Compound  Symmetry  Case  Functional  Remark  Substitution energy [eV]
Y2In3  Fdd2, no. 43  Ga-for-In substitution (11-fold site), 1 of 18 replaced  N12  doubtful: it includes the strain energy of another functional's geometry  -0.2